Calculated properties

1. F6S2SiZn3 (P-3m1): HSE06+D3 density 3.426 g/cc, average nearest-neighbor distance ⟨dNN⟩ 1.897 Å, length of lattice vector a 7.111 Å, cell parameter along the c axis 4.454 Å, average nearest-neighbor distance at the 2-coordinate Zn site 2.177 Å
2. Cd2HgMg2S4Se (C2), C2 order with 61% unlike pairs: DFT (r2SCAN) E_form -0.90 eV/atom
3. In2B2N3As (P3m1): hybrid DFT (HSE06) computed VBM–CBM gap 0.00 eV
4. TiRh2Al (Fm-3m), on the lattice of TiCo2Al: MACE-MPA-0 (machine-learned potential) bulk elastic modulus 345 GPa
5. HfPtS6Zr (Cm): r2SCAN+rVV10 volume per atom 21.4 Å3/atom
6. ordered Ba0.5Sr0.5Al2S4 (C222), +2% biaxial strain in (100), no Poisson relaxation: SG4 E_strained − E_unstrained 4.125 meV atom⁻¹, mean in-plane normal stress in the tension-positive convention 1.400 GPa
7. Fe3NbTa2 (P4/mmm): DFT (r2SCAN) volume per atom 14.4 Å3/atom
8. Mn6Ge2P (P-62m), spins ferromagnetic: PBEsol+SOC computed VBM–CBM gap 0.00 eV
9. GeSe2Te3Y6 (C2/m): DFT (r2SCAN) Debye temperature from elastic constants 292.7 K
10. NaAgZnSnS4 (I-4), +3% biaxial strain in the (100) plane: DFT (r2SCAN) E_strained − E_unstrained 5.478 meV atom⁻¹, mean in-plane normal stress in the tension-positive convention 1.168 GPa
11. FeLa2Te (R-3m): LAK computed VBM–CBM gap 0.00 eV
12. δ-AlF6K3, starting from the Immm structure: SOGGA E_form -3.12 eV/atom; vs expt.: AlF6K3 (tetragonal, I41/a): formation enthalpy = -3326.3 kJ/mol (298 K)
13. Al2TlZr (P4/mmm): DFT (LDA) (remark: doubtful) Fermi velocity averaged over the Fermi surface 5.764 10⁵ m/s
14. Ag2BaGe3 (P6/mmm): r2SCAN+SOC density of states within about 0.2 eV of the Fermi energy 0.422 states/eV per atom
15. CsHP (P1): DFT (PBEsol) average electron effective mass 0.53 mₑ
16. Sb4S2Se3Te (Pm), on the lattice of In4S2Se3Te: mTASK threshold energy for strong absorption (10 per micrometer) 1.581 eV, spectral reflectance at 589 nm 53.05 %, n(589 nm) 5.581, extinction coefficient at 589 nm 2.058, n(193 nm) 0.770, extinction coefficient at 193 nm 1.702